crystal & space group & case & functional & remark & result & observed \\
\hline
ScPb$_{2}$BiS$_{6}$ & Fm$\bar{3}$m, No. 225 & - & DFT-PBE & - & density of states within about 0.2 eV of the Fermi energy 0.613 states/eV per atom & - \\
2H-silver & - & -0.75% equibiaxial strain in (0001) & DFT (LDA) & - & density of states within about 0.2 eV of the Fermi energy 0.291 states/eV per atom; avg. Fermi velocity v$_{F}$ 13.24 10⁵ m/s & - \\
SbTe & P6$_{3}$/mmc, No. 194 & NiAs-type before relaxation & DFT-PBE & - & density of states within about 0.2 eV of the Fermi energy 0.521 states/eV per atom; avg. Fermi velocity v$_{F}$ 9.429 10⁵ m/s & - \\
ZrW$_{3}$TiC$_{5}$ & R3m, No. 160 & -2.4% equibiaxial strain in (0001) & DFT-PBEsol & - & density of states within about 0.2 eV of the Fermi energy 0.405 states/eV per atom; half-trace of the in-plane stress tensor (compression negative) -11.62 GPa & - \\
Ni$_{3}$Ag$_{4}$ & I4/mmm, No. 139 & at the lattice parameters of Ni$_{3}$Cu$_{4}$ & SCAN & - & density of states within about 0.2 eV of the Fermi energy 0.636 states/eV per atom; spin polarisation in the vicinity of the Fermi level -44.44 %; highest spin moment of any atom 0.483 μ_B & - \\
TiTaTe$_{4}$ & P$\bar{3}$m1, No. 164 & -4.5% axial strain in the [11$\bar{2}$0] direction & r²SCAN+rVV10 & - & density of states within about 0.2 eV of the Fermi energy 0.571 states/eV per atom & - \\
Pt3TeSe5 & P3m1 & - & r²SCAN+rVV10 & - & density of states within about 0.2 eV of the Fermi energy 0.252 states/eV per atom & - \\
Sn$_{3}$Ge & C2/m, No. 12 & -1.5% axial strain in the [100] direction & DFT-PBEsol & - & density of states within about 0.2 eV of the Fermi energy 0.445 states/eV per atom; strain energy per atom 1.465 meV per atom; uniaxial stress (+ tensile, − compressive) -1.127 GPa & - \\
Fe$_{3}$RhN & Pm$\bar{3}$m, No. 221 & -1.6% equibiaxial strain in (111) & DFT-PBE & - & density of states within about 0.2 eV of the Fermi energy 1.185 states/eV per atom; spin polarisation in the vicinity of the Fermi level -6.35 %; highest spin moment of any atom 2.023 μ_B & - \\
Cu$_{2}$PbSnTe$_{5}$ & P3m1, No. 156 & - & DFT (LDA) & - & density of states within about 0.2 eV of the Fermi energy 0.540 states/eV per atom & - \\
Li$_{2}$Ag & R3m, No. 160 & - & PW91 & - & density of states within about 0.2 eV of the Fermi energy 0.364 states/eV per atom; avg. Fermi velocity v$_{F}$ 8.772 10⁵ m/s & - \\
KRbCo2F6 & Fm-3m & - & rSCAN & - & density of states within about 0.2 eV of the Fermi energy 1.536 states/eV per atom; highest spin moment of any atom 2.697 μ_B & - \\
PtAgRu$_{3}$ & R3m, No. 160 & - & DFT-PBE & - & density of states within about 0.2 eV of the Fermi energy 1.124 states/eV per atom & - \\
CuGaOSe & R3m, No. 160 & 3 GPa & DFT (r2SCAN) & - & density of states within about 0.2 eV of the Fermi energy 0.352 states/eV per atom; avg. Fermi velocity v$_{F}$ 3.149 10⁵ m/s & - \\
Zr$_{2}$NbV$_{2}$Re & C2/m, No. 12 & - & DFT-PBE & - & density of states within about 0.2 eV of the Fermi energy 1.121 states/eV per atom & - \\
HfPt$_{2}$NiSi$_{4}$ & Pm, No. 6 & - & DFT (LDA) & - & density of states within about 0.2 eV of the Fermi energy 0.426 states/eV per atom & - \\
PdNiCu$_{2}$Sn$_{4}$ & P$\bar{3}$m1, No. 164 & at the lattice parameters of PdNiAu$_{2}$Sn$_{4}$ & DFT-PBE & - & density of states within about 0.2 eV of the Fermi energy 0.416 states/eV per atom & - \\
B2 AlRu & Pm-3m & - & DFT-PBEsol & - & density of states within about 0.2 eV of the Fermi energy 0.778 states/eV per atom; avg. Fermi velocity v$_{F}$ 5.671 10⁵ m/s & - \\
CoPt & Pm$\bar{3}$m, No. 221 & 6 GPa & revPBE & - & density of states within about 0.2 eV of the Fermi energy 1.648 states/eV per atom; avg. Fermi velocity v$_{F}$ 2.418 10⁵ m/s; spin polarisation in the vicinity of the Fermi level -87.53 %; highest spin moment of any atom 1.976 μ_B & CoPt (CuAuI type, P4/mmm) at ambient pressure: ordered moment 1.6 μB (for Co, ordered) \\
GeTaCSn & P3m1 & at 6 GPa & DFT-PBE & - & density of states within about 0.2 eV of the Fermi energy 0.638 states/eV per atom & - \\
Nb3RuN4 & P3m1 & +0.75% biaxial strain in the (0001) plane & DFT-PBE & - & density of states within about 0.2 eV of the Fermi energy 0.442 states/eV per atom & - \\
Co2PI & P-6m2 & on the lattice of Mn2PI & vdW-DF-cx & - & density of states within about 0.2 eV of the Fermi energy 1.299 states/eV per atom; avg. Fermi velocity v$_{F}$ 1.679 10⁵ m/s; spin polarisation in the vicinity of the Fermi level -61.65 %; highest spin moment of any atom 0.586 μ_B & - \\
Sr$_{2}$NbTiO$_{6}$ & P4/mmm, No. 123 & +1% axial strain in the [001] direction & DFT-PBEsol & - & density of states within about 0.2 eV of the Fermi energy 0.191 states/eV per atom; strain energy per atom 1.209 meV per atom; uniaxial stress (+ tensile, − compressive) 3.082 GPa & - \\
γ′-Cu$_{3}$Al & - & (001) biaxial strain, ε$_{∥}$ = -3%, ε$_{⊥}$ = 0 & rSCAN & - & density of states within about 0.2 eV of the Fermi energy 0.280 states/eV per atom & - \\
Sr2HfRuO6 & I4/m & +1% biaxial strain in the (100) plane & DFT-PBEsol & - & density of states within about 0.2 eV of the Fermi energy 0.272 states/eV per atom; spin polarisation in the vicinity of the Fermi level -93.46 %; highest spin moment of any atom 1.382 μ_B; strain energy per atom 2.371 meV per atom; half-trace of the in-plane stress tensor (compression negative) 3.187 GPa & - \\
CuMnO2 & C2/m & +1.5% uniaxial strain along [010], other dimensions held & DFT-PBEsol & doubtful & density of states within about 0.2 eV of the Fermi energy 0.106 states/eV per atom; spin polarisation in the vicinity of the Fermi level 80.35 %; uniaxial stress (+ tensile, − compressive) 3.479 GPa & - \\
Ta3Nb3Sb2 & Pmm2 & - & WC & doubtful & density of states within about 0.2 eV of the Fermi energy 0.429 states/eV per atom & - \\
GaAlO$_{3}$ & Pm$\bar{3}$m, No. 221 & - & DFT (LDA) & - & density of states within about 0.2 eV of the Fermi energy 0.404 states/eV per atom; arithmetic mean of the Voigt and Reuss shear moduli 76.18 GPa; polycrystalline Young's modulus (Hill) 201.5 GPa; elastic constant C$_{11}$ 300.9 GPa; elastic constant C$_{12}$ 133.6 GPa; elastic constant C$_{44}$ 71.56 GPa & - \\
Mo & Im-3m & +2.4% uniaxial strain along [111] & DFT (LDA) & - & density of states within about 0.2 eV of the Fermi energy 0.624 states/eV per atom; avg. Fermi velocity v$_{F}$ 8.198 10⁵ m/s; strain energy per atom 6.740 meV per atom; uniaxial stress (+ tensile, − compressive) 5.903 GPa & - \\
IrCo$_{2}$NiAl$_{4}$ & Pmmm, No. 47 & -0.75% equibiaxial strain in (001) & DFT-PBE & - & density of states within about 0.2 eV of the Fermi energy 0.430 states/eV per atom; spin polarisation in the vicinity of the Fermi level 16.23 %; highest spin moment of any atom 0.351 μ_B & - \\
RuVO4 & Cmmm & +0.5% biaxial strain in the (001) plane & TPSS & - & density of states within about 0.2 eV of the Fermi energy 0.534 states/eV per atom & - \\
Mg2CuCd & Fm-3m & on the lattice of Mg2AuCd & DFT-PBE & - & density of states within about 0.2 eV of the Fermi energy 0.298 states/eV per atom; avg. Fermi velocity v$_{F}$ 12.00 10⁵ m/s & - \\